Simulation summary

1. monoclinic zirconium dioxide, oxygen interstitial, charge +1, spin 1/2, about C1 symmetry, nucleus: O with 1 O at 1.36 Å and 3 Zr at 2.19 to 2.79 Å, part of the defect and with the most spin: HSE06 (remark: this charge is never the stable one) smallest-magnitude principal value of the ¹⁷O hyperfine tensor 57.4 MHz, intermediate-magnitude principal value of the ¹⁷O hyperfine tensor 59.4 MHz, largest-magnitude principal value of the ¹⁷O hyperfine tensor -252 MHz, core-polarization contribution to the ¹⁷O isotropic hyperfine coupling constant 89.1 MHz
2. monoclinic hafnia (P21/c, no. 14), hafnium-site chromium, charge -2, spin 2, about C1 symmetry, nucleus: O with 3 Hf at 2.05 to 2.17 Å, 2.76 Å from the atom with the most spin: HSE06 smallest-magnitude principal value of the ¹⁷O hyperfine tensor -2.94 MHz, intermediate-magnitude principal value of the ¹⁷O hyperfine tensor -3.07 MHz, largest-magnitude principal value of the ¹⁷O hyperfine tensor -5.78 MHz, core-polarization contribution to the ¹⁷O isotropic hyperfine coupling constant 0.42 MHz
3. low quartz (silica), hydrogen–gallium defect pair (H(i)–Ga(Si)), charge +1, spin 1/2, about C1 symmetry, nucleus: O with 2 Si at 1.59 to 1.64 Å, 2.53 Å from the atom with the most spin: HSE06 (remark: HSE06, which gave the structure, may spread the hole too far) smallest-magnitude principal value of the ¹⁷O hyperfine tensor 1.65 MHz, intermediate-magnitude principal value of the ¹⁷O hyperfine tensor 1.92 MHz, largest-magnitude principal value of the ¹⁷O hyperfine tensor -42.7 MHz, core-polarization contribution to the ¹⁷O isotropic hyperfine coupling constant 12.1 MHz
4. InGaZnO4 (P2/m), interstitial N, Ga and Zn ordered in rows, charge +1, spin 1, about Cs symmetry, nucleus: O with 1 N at 1.24 Å, 1 Ga at 2.11 Å and 1 In at 2.31 Å, 1.24 Å from the atom with the most spin: HSE06 (remark: this charge is never the stable one) smallest-magnitude principal value of the ¹⁷O hyperfine tensor 27.1 MHz, intermediate-magnitude principal value of the ¹⁷O hyperfine tensor -36.5 MHz, largest-magnitude principal value of the ¹⁷O hyperfine tensor -62.5 MHz, core-polarization contribution to the ¹⁷O isotropic hyperfine coupling constant 41.0 MHz
5. sapphire (aluminum oxide), aluminum-site zirconium, charge -1, spin 1, about C3 symmetry, nucleus: O with 3 Al at 1.78 to 1.91 Å and 1 Zr at 2.12 Å, 2.12 Å from the atom with the most spin, mean of 3 alike: HSE06 smallest-magnitude principal value of the ¹⁷O hyperfine tensor 1.26 MHz, intermediate-magnitude principal value of the ¹⁷O hyperfine tensor -2.40 MHz, largest-magnitude principal value of the ¹⁷O hyperfine tensor 5.72 MHz, core-polarization contribution to the ¹⁷O isotropic hyperfine coupling constant 2.03 MHz
6. hafnon (hafnium silicate), oxygen divacancy (Vac(O)–Vac(O)), charge -1, spin 1/2, about C1 symmetry, nucleus: O with 1 Si at 1.60 Å and 2 Hf at 2.05 to 2.58 Å, 2.58 Å from the atom with the most spin: HSE06 (remark: this charge is never the stable one) smallest-magnitude principal value of the ¹⁷O hyperfine tensor -11.0 MHz, intermediate-magnitude principal value of the ¹⁷O hyperfine tensor -11.1 MHz, largest-magnitude principal value of the ¹⁷O hyperfine tensor -14.8 MHz, core-polarization contribution to the ¹⁷O isotropic hyperfine coupling constant 0.66 MHz
7. anatase TiO2 (I41/amd), Ge on Ti's site, charge +1, spin 1/2, about Cs symmetry, nucleus: O with 1 Ge at 1.97 Å and 2 Ti at 2.09 to 2.30 Å, with the most spin: HSE06 smallest-magnitude principal value of the ¹⁷O hyperfine tensor 75.5 MHz, intermediate-magnitude principal value of the ¹⁷O hyperfine tensor 77.8 MHz, largest-magnitude principal value of the ¹⁷O hyperfine tensor -311 MHz, core-polarization contribution to the ¹⁷O isotropic hyperfine coupling constant 111 MHz
8. HfZrO4 (Pc), La on Hf's site, polar orthorhombic phase, Hf and Zr in alternate (001) planes, charge +2, spin 3/2, about C1 symmetry, nucleus: O with 2 Hf at 2.14 to 2.19 Å, 1 O at 2.29 Å and 1 Zr at 2.31 Å, with the most spin: HSE06 (remark: a lower, rearranged state exists; the defect's images may have set the spin's place) smallest-magnitude principal value of the ¹⁷O hyperfine tensor 11.0 MHz, intermediate-magnitude principal value of the ¹⁷O hyperfine tensor 13.3 MHz, largest-magnitude principal value of the ¹⁷O hyperfine tensor -83.6 MHz, core-polarization contribution to the ¹⁷O isotropic hyperfine coupling constant 28.2 MHz
9. disilicon dinitride oxide (Si2N2O) (Cmc21, no. 36), silicon-site phosphorus, charge -2, spin 1/2, about C1 symmetry, nucleus: O with 1 Si at 1.62 Å and 1 P at 1.63 Å, 1.63 Å from the atom with the most spin: HSE06 (remark: this charge is never the stable one) smallest-magnitude principal value of the ¹⁷O hyperfine tensor 2.22 MHz, intermediate-magnitude principal value of the ¹⁷O hyperfine tensor 4.71 MHz, largest-magnitude principal value of the ¹⁷O hyperfine tensor -26.2 MHz, core-polarization contribution to the ¹⁷O isotropic hyperfine coupling constant 7.10 MHz
10. bixbyite indium(III) oxide (Ia-3, no. 206), indium vacancy defect, charge 0, spin 1/2, on the In site with 6 O at a mean 2.19 Å, about C2 symmetry, nucleus: O with 1 O at 1.31 Å and 1 In at 2.47 Å, with the most spin, mean of 2 alike: HSE06 smallest-magnitude principal value of the ¹⁷O hyperfine tensor 32.5 MHz, intermediate-magnitude principal value of the ¹⁷O hyperfine tensor 37.8 MHz, largest-magnitude principal value of the ¹⁷O hyperfine tensor -217 MHz, core-polarization contribution to the ¹⁷O isotropic hyperfine coupling constant 70.1 MHz
11. monoclinic gallium(III) oxide, hydrogen–magnesium defect pair (H(i)–Mg(Ga)), charge +1, spin 1/2, on the Ga site with 6 O at a mean 2.00 Å, about C1 symmetry, nucleus: O with 2 Ga at 1.92 to 2.11 Å and 1 Mg at 2.13 Å, with the most spin: HSE06 smallest-magnitude principal value of the ¹⁷O hyperfine tensor 75.5 MHz, intermediate-magnitude principal value of the ¹⁷O hyperfine tensor 77.8 MHz, largest-magnitude principal value of the ¹⁷O hyperfine tensor -312 MHz, core-polarization contribution to the ¹⁷O isotropic hyperfine coupling constant 110 MHz
12. cubic yttria (Ia-3, no. 206), oxygen-site nitrogen, charge 0, spin 1/2, about C1 symmetry, nucleus: O with 4 Y at 2.25 to 2.34 Å, 2.95 Å from the atom with the most spin: HSE06 smallest-magnitude principal value of the ¹⁷O hyperfine tensor -0.30 MHz, intermediate-magnitude principal value of the ¹⁷O hyperfine tensor -0.41 MHz, largest-magnitude principal value of the ¹⁷O hyperfine tensor -9.23 MHz, core-polarization contribution to the ¹⁷O isotropic hyperfine coupling constant 2.24 MHz